Simulation summary

crystal & symmetry & system & method & remark & polycrystalline transverse sound velocity [km/s] & Debye temperature from elastic constants [K] & experiment \\
\hline
AlIn3N4 & Pm & - & DFT (PBEsol) & - & 3.203 & 441.7 & - \\
Pb2ZrTiO6 (lead zirconate titanate 50/50) & Cm & - & DFT (PBEsol) & - & 2.002 & 281.8 & - \\
Au3PdSr2Ge4 & I2_12_12_1 & - & PET-OMat-S (machine-learned potential) & - & 1.583 & 190.0 & - \\
CuTe (cupric telluride) & P6_3/mmc & - & rev-vdW-DF2 & - & 1.565 & 192.3 & - \\
Zn4SeTe3 & Pmm2 & - & DFT (LDA) & - & 2.172 & 244.1 & - \\
Ge (germanium) & Ia-3 & - & DFT (PBE) & - & 2.583 & 302.6 & Ge (Fd-3m): transverse speed of sound = 3.1 km/s (293 K); Ge (phase not stated): Debye temperature = 374 K (listed as high-temperature value) \\
PdAs2 (palladium diarsenide) & C2/c & - & DFT (LDA) & - & 2.471 & 308.4 & - \\
ZnCdTe2 & I-42d & - & DFT (PBE) & - & 1.784 & 184.9 & - \\
fcc titanium & - & - & DFT (PBE) & doubtful & 2.833 & 366.5 & Ti (P63/mmc): transverse speed of sound = 3125 m/s (298 K); Ti (phase not stated): Debye temperature = 420 K (low temperature limit) \\
TaZr & Cmmm & - & DFT (r2SCAN) & - & 1.702 & 210.7 & - \\
wurtzite GaAs & P63mc & - & GFN1-xTB (tight binding) & - & 2.459 & 282.3 & GaAs (F-43m): transverse speed of sound = 3.35 km/s (single crystal, 300 K, piezoelectrically active shear mode); GaAs (phase not stated): Debye temperature = 353 K (single crystal, 100 K, calorimetric) \\
TiSiO4 (titanium orthosilicate) & Cmmm & - & DFT (LDA) & - & 5.964 & 951.6 & - \\
A15 Ta3Si & - & - & DFT (PBEsol) & doubtful & 2.431 & 319.7 & - \\
AlInN2 & P3m1 & - & DFT (LDA) & - & 3.779 & 538.8 & - \\
Al2In4B2Sb3As5 & C2 & - & PET-OMAD-S+D3(BJ) (machine-learned potential) & - & 2.329 & 268.9 & - \\
NbTaSc2O8 & P1 & - & MACE-MPA-0 (machine-learned potential) & - & 3.515 & 509.3 & - \\
epsilon-Fe2N-type tungsten hemicarbide & - & - & DFT (PBEsol) & - & 3.281 & 471.2 & W2C (phase not stated): Debye temperature = 330 K \\
SnHgSeTe & Pmm2 & - & DFT (PBEsol) & - & 1.442 & 159.2 & - \\
Zn5MgSe6 & Pmm2 & - & DFT (PBEsol) & - & 2.276 & 266.7 & - \\
AlSc2GaN4 & P2/m & - & DFT (PBE) & - & 4.951 & 752.4 & - \\
Al4PAsSb2 & I-4 & - & DFT (LDA) & - & 3.065 & 348.7 & - \\
HfSi (hafnium monosilicide) & Cmmm & at the lattice parameters of TiSi & DFT (PBEsol) & - & 2.931 & 404.7 & - \\
CuCo & Fd-3m & - & PET-OMat-S (machine-learned potential) & - & 2.804 & 416.4 & - \\
GaP & R-3m & - & PET-MAD-S 1.6 (machine-learned potential) & - & 3.507 & 424.2 & GaP (F-43m): transverse speed of sound = 3.75 km/s, Debye temperature = 435 K \\
CuBa2TeO6 & I4/m & at the lattice parameters of Sr2CuTeO6 & DFT (PBEsol) & - & 2.680 & 385.9 & - \\
Al2PAs & R3m & - & DFT (PBE) & - & 3.798 & 447.0 & - \\
Nb2S5 & I4/mmm & - & DFT (PBE) & - & 2.733 & 280.9 & - \\
In2BP2As & Imm2 & - & DFT (LDA) & - & 3.026 & 367.3 & - \\
Al3PAs2 & I-4m2 & - & DFT (LDA) & - & 3.654 & 434.8 & - \\
AlGa2InSb4 & Pm & - & DFT (PBEsol) & - & 2.276 & 242.2 & - \\
Al2SbAs & P-4m2 & - & DFT (r2SCAN) & - & 3.080 & 343.5 & - \\
GaSc4N5 & Immm & - & DFT (PBEsol) & - & 5.419 & 807.0 & - \\